Simulation summary

* Ga4NP2As (Pmm2): rSCAN N(E) within ~0.4 eV of EF 0.020 states/eV per atom
* aluminium nitride (Fm-3m), +2.4% (001) biaxial strain: PBEsol lowest optical phonon frequency at Γ (imaginary shown as negative) 364.4 cm-1, lattice thermal conductivity (κxx + κyy + κzz)/3 at 300 K 53.54 W/m·K, lattice thermal conductivity κ⊥ (normal to c) at 300 K 48.99 W/m·K, c-axis lattice thermal conductivity at 300 K 62.63 W/m·K, orientation-averaged phonon thermal conductivity at 300 K for isotopically pure material 53.57 W/m·K [measured: unstrained AlN (P63mc): thermal conductivity = 180 W/(m K) (ceramic, sintered); unstrained AlN (wurtzite, P63mc): thermal conductivity = 180 W/(m K) (ceramic), thermal conductivity = 260 W/(m K)]
* AlBN2 (Pc), +0.5% uniaxial strain parallel to [001]: PBEsol on HSE06 bands with spin–orbit coupling isotropically averaged electron mobility μe at 300 K 230.7 cm² V⁻¹ s⁻¹, μn (∥ stress, 300 K) 303.1 cm² V⁻¹ s⁻¹, μn (⊥ stress, avg., 300 K) 194.5 cm² V⁻¹ s⁻¹
* Cu2SnS2Se (Cmc21): PBEsol E_f -0.3 eV per atom
* Br5Cs2Rb2Tl (C2): PBEsol mean atomic volume 42 Å³/atom
* L21 Co2FeGe: SevenNet-0 (machine-learned potential) mean atomic volume 12 Å³/atom
* CGe2Sn (R3m): LDA mean atomic volume 18 Å³/atom
* SrMgSn3 (I-4m2): LDA N(E) within ~0.2 eV of EF 0.486 states/eV per atom